DFT results

At the PBEsol level, the band of the bend of SiH bonded to Ge and two Si (the lower in wavenumber of 2 such; one mode per cell) at the reacting site before the step H* + Cl* → HCl(g) (at the two atoms of one dimer (Si-H and Ge-Cl)) on otherwise clean Si(001)-(2×1) surface (2.4 nm² cell) shows a harmonic frequency of 554 cm^-1.

At the HSE06 level, a defect pair of molybdenum-site tantalum and sulfur-site nitrogen in molybdenite (MoS2) (space group P6_3/mmc, no. 194) (2H polytype, at the measured lattice, charge 0, Cs symmetry, local vibrational mode: the 3rd highest of 4) shows a harmonic vibrational frequency of 534 cm^-1.

At the HSE06 at r2SCAN's lattice level, a defect pair of interstitial hydrogen and oxygen-site carbon in monoclinic Ga2O3 (charge -1, at a 3-fold site of O, Cs symmetry, local vibrational mode: the 3rd highest of 4, a bend or wag of H across its bond to C) shows a harmonic vibrational frequency of 882 cm^-1.

At the ωB97X-D3(BJ) level, gaseous NbO(OH)⁺ (doublet, cation of: hydroxooxoniobium) shows a mode 1 harmonic frequency (6 modes sorted low to high) of 216 cm^-1, a mode 2 harmonic frequency (6 modes sorted low to high) of 437 cm^-1, a mode 3 harmonic frequency (6 modes sorted low to high) of 558 cm^-1, a mode 4 harmonic frequency (6 modes sorted low to high) of 813 cm^-1, a mode 5 harmonic frequency (6 modes sorted low to high) of 1120 cm^-1 and a mode 6 harmonic frequency (6 modes sorted low to high) of 3844 cm^-1.

According to r2SCAN, a defect pair of interstitial hydrogen and aluminum-site hafnium in sapphire (Al2O3) (charge -2, C1 symmetry, local vibrational mode: the 2nd highest of 3) has a harmonic vibrational frequency of 1759 cm^-1 and a harmonic frequency with the defect's H replaced by D of 1261 cm^-1.

At the ωB97X-D3(BJ) level, gaseous LuCl2⁻ (singlet, anion of: lutetium dichloride) shows a mode 1 harmonic frequency (3 modes sorted low to high) of 10 cm^-1, a mode 2 harmonic frequency (3 modes sorted low to high) of 275 cm^-1 and a mode 3 harmonic frequency (3 modes sorted low to high) of 293 cm^-1.

At the rev-vdW-DF2 level, the band of the Ge-H stretch of GeH bonded to three Ge (one mode per cell) at the reacting site before the step GeH4(g) → GeH3* + H* (at two bonded surface atoms (bare Ge and bare Ge)) on otherwise H-covered Ge(110) (1.4 nm² cell) shows a harmonic frequency of 1924 cm^-1.

At the r2SCAN+rVV10 level, the band of the symmetric Si-C stretch of CH3 bonded to Si (mixed with the rock of CH3 bonded to Si; motion of the slab's own bonds; one mode per cell) on amorphous SiO2 with 4.1 Si-CH3 per nm² (1.5 nm² cell) (remark: such values missed their lab check in r2SCAN+rVV10; one small patch, and a learned potential made the glass; less sure, as it couples to atoms that were held) shows a harmonic frequency of 695 cm^-1 and a harmonic vibrational frequency upon H-to-D isotopic substitution of 595 cm^-1.

At the RPBE at r2SCAN's lattice level, a defect pair of hafnium-site tantalum and oxygen-site carbon in monoclinic HfO2 (charge -1, at a 4-fold site of O, C1 symmetry, local vibrational mode: the only one, mainly a stretch of Ta-C) (remark: its lab check passed, but had no case like this) shows a harmonic vibrational frequency of 911 cm^-1.

According to HSE06 at r2SCAN's lattice, N on Si's site in beta-Si3N4 (space group P63/m) (charge 0, C1 symmetry, local vibrational mode: the 2nd highest of 3 found about its light atoms, in a phonon gap) (remark: its lab check passed, but had no case like this; further local modes may be missing) has a harmonic vibrational frequency of 800 cm^-1.

According to PBEsol, the band of the bend of OH bonded to Al (mixed with the torsion of OH2 bonded to Al; the higher in wavenumber of 2 such; 5 modes per cell) on AlN(0001) with a full mixed monolayer on the first-layer Al atoms (75% OH, 25% H2O) (1.0 nm² cell) (remark: the slab has an unscreened polarization field) has an intensity-weighted band center in the harmonic approximation of 946 cm^-1.

At the r2SCAN level, interstitial N in wurtzite ZnO (space group P63mc) (charge 0, Cs symmetry, local vibrational mode: the 2nd highest of 3, an asymmetric Zn-N-Zn stretch) (remark: its lab check passed, but had no case like this) shows a harmonic vibrational frequency of 684 cm^-1 and a harmonic wavenumber after ¹⁴N → ¹⁵N isotopic substitution at the defect N atom of 664 cm^-1.

At the ωB97X-D3(BJ) level, gaseous SnHBr⁻ (doublet, anion of: bromohydridotin) shows a mode 1 harmonic frequency (3 modes sorted low to high) of 189 cm^-1, a mode 2 harmonic frequency (3 modes sorted low to high) of 538 cm^-1 and a mode 3 harmonic frequency (3 modes sorted low to high) of 1620 cm^-1.

At the PBEsol at r2SCAN's lattice level, a defect pair of gallium-site lithium and gallium-site germanium in wurtzite GaN (charge -1, Cs symmetry, local vibrational mode: the 2nd highest of 8, mostly of atoms other than the defect's Li) (remark: may lie within the host's longitudinal optical band) shows a harmonic vibrational frequency of 733 cm^-1.

According to HSE06 at r2SCAN's lattice, a defect pair of interstitial hydrogen and silicon-site magnesium in 4H-SiC (4H polytype, charge 0, C1 but nearly Cs symmetry, local vibrational mode: the highest of 3, mainly a stretch of C-H) (remark: rough, as the stretch pulls hard on its neighbours) has an ω_harm (96-site cell, 1 k-point) of 3158 cm^-1.

At the rev-vdW-DF2 level, the band of the O-C stretch of CH3 bonded to O (mixed with the skeletal bend at Ru bonded to O and 9 Ru; one mode per cell) at the reacting site before the step OMe* + H* → MeOH (earlier: MeOH dissociates at a bond to H) on pristine Ru(0001) (1.0 nm² cell) (remark: such values missed their lab check in r2SCAN+rVV10) shows a harmonic frequency of 975 cm^-1.

At the ωB97X-D3(BJ) level, gaseous MoO3 (name: molybdenum trioxide) shows a mode 1 harmonic frequency (6 modes sorted low to high) of 235 cm^-1, a mode 2 harmonic frequency (6 modes sorted low to high) of 344 cm^-1, a mode 3 harmonic frequency (6 modes sorted low to high) of 346 cm^-1, a mode 4 harmonic frequency (6 modes sorted low to high) of 1019 cm^-1, a mode 5 harmonic frequency (6 modes sorted low to high) of 1020 cm^-1 and a mode 6 harmonic frequency (6 modes sorted low to high) of 1064 cm^-1.

At the ωB97X-D3(BJ) level, gaseous MgFCl⁻ (doublet, anion of: chlorofluoromagnesium) shows a mode 1 harmonic frequency (3 modes sorted low to high) of 148 cm^-1, a mode 2 harmonic frequency (3 modes sorted low to high) of 350 cm^-1 and a mode 3 harmonic frequency (3 modes sorted low to high) of 610 cm^-1.

At the r2SCAN+rVV10 level, a gain peak (mostly the bend of CH bonded to two C; the lower in wavenumber of 2 such) in the infrared difference spectrum (after less before, reacting groups only, field normal to the surface, 20 cm-1 line width) of the step aniline → NHPh* + H* (aniline dissociates at a bond to H) on pristine Cu(111) (0.9 nm² cell) (remark: such values missed their lab check in r2SCAN+rVV10; the product may have lower forms) shows a harmonic frequency of 1326 cm^-1.

According to ωB97X-D3(BJ), gaseous SiOBr2⁺ (doublet, cation of: dibromooxosilicon) has a mode 1 harmonic frequency (6 modes sorted low to high) of 124 cm^-1, a mode 2 harmonic frequency (6 modes sorted low to high) of 161 cm^-1, a mode 3 harmonic frequency (6 modes sorted low to high) of 234 cm^-1, a mode 4 harmonic frequency (6 modes sorted low to high) of 372 cm^-1, a mode 5 harmonic frequency (6 modes sorted low to high) of 656 cm^-1 and a mode 6 harmonic frequency (6 modes sorted low to high) of 980 cm^-1.

At the PBEsol level, the band of the bend of OH bonded to three In (the higher in wavenumber of 2 such; 3 modes per cell) on (111)-oriented bixbyite In2O3 with a hydroxylated surface (bridging OH: 3.4 nm⁻²) (1.8 nm² cell) (remark: such values missed their lab check in r2SCAN+rVV10) shows an intensity-weighted band center in the harmonic approximation of 635 cm^-1.

According to ωB97X-D3(BJ), gaseous B(CO)⁻ (triplet, anion of: carbonylboron) has a mode 1 harmonic frequency (4 modes sorted low to high) of 359 cm^-1, a mode 2 harmonic frequency (4 modes sorted low to high) of 361 cm^-1, a mode 3 harmonic frequency (4 modes sorted low to high) of 992 cm^-1 and a mode 4 harmonic frequency (4 modes sorted low to high) of 1886 cm^-1.

At the ωB97X-D3(BJ) level, gaseous InF3 (name: indium trifluoride) shows a mode 1 harmonic frequency (6 modes sorted low to high) of 120 cm^-1, a mode 2 harmonic frequency (6 modes sorted low to high) of 123 cm^-1, a mode 3 harmonic frequency (6 modes sorted low to high) of 146 cm^-1, a mode 4 harmonic frequency (6 modes sorted low to high) of 610 cm^-1, a mode 5 harmonic frequency (6 modes sorted low to high) of 641 cm^-1 and a mode 6 harmonic frequency (6 modes sorted low to high) of 641 cm^-1.

At the ωB97X-D3(BJ) level, gaseous SiClBr2⁺ (singlet, cation of: dibromochlorosilyl radical) shows a mode 1 harmonic frequency (6 modes sorted low to high) of 126 cm^-1, a mode 2 harmonic frequency (6 modes sorted low to high) of 151 cm^-1, a mode 3 harmonic frequency (6 modes sorted low to high) of 218 cm^-1, a mode 4 harmonic frequency (6 modes sorted low to high) of 339 cm^-1, a mode 5 harmonic frequency (6 modes sorted low to high) of 637 cm^-1 and a mode 6 harmonic frequency (6 modes sorted low to high) of 725 cm^-1.

According to HSE06 at r2SCAN's lattice, a defect pair of gallium-site zinc and phosphorus-site oxygen in zincblende GaP (charge 0, C3v symmetry, local vibrational mode: the 2nd highest of 2, in a phonon gap) (remark: its lab check passed, but had no case like this) has an ω_harm (64-site cell, 1 k-point) of 284 cm^-1.

According to r2SCAN+rVV10, the band of the torsion of OH bonded to Zr (3 modes per cell) on hydroxylated m-ZrO2(-111) surface (coverages in nm⁻²: terminal OH 2.3, bridging OH 2.3, H2O 2.3) (1.3 nm² cell) (remark: such values missed their lab check in r2SCAN+rVV10) has an intensity-weighted band center in the harmonic approximation of 575 cm^-1 and a harmonic vibrational frequency upon H-to-D isotopic substitution of 429 cm^-1.

According to ωB97X-D3(BJ), gaseous WCl2⁻ (quartet, anion of: tungsten dichloride) (remark: a ground state's spin is unsure) has a mode 1 harmonic frequency (4 modes sorted low to high) of 44 cm^-1, a mode 2 harmonic frequency (4 modes sorted low to high) of 72 cm^-1, a mode 3 harmonic frequency (4 modes sorted low to high) of 332 cm^-1 and a mode 4 harmonic frequency (4 modes sorted low to high) of 337 cm^-1.

According to ωB97X-D3(BJ), gaseous TiF2Cl⁺ (singlet, cation of: chlorodifluorotitanium) has a mode 1 harmonic frequency (6 modes sorted low to high) of 124 cm^-1, a mode 2 harmonic frequency (6 modes sorted low to high) of 171 cm^-1, a mode 3 harmonic frequency (6 modes sorted low to high) of 206 cm^-1, a mode 4 harmonic frequency (6 modes sorted low to high) of 569 cm^-1, a mode 5 harmonic frequency (6 modes sorted low to high) of 852 cm^-1 and a mode 6 harmonic frequency (6 modes sorted low to high) of 900 cm^-1.

At the PBEsol level, interstitial H in 2H-WSe2 (space group P63/mmc) (2H polytype, at the measured lattice, charge +1, D3h symmetry, local vibrational mode: the 2nd highest of 2) shows a harmonic vibrational frequency of 702 cm^-1.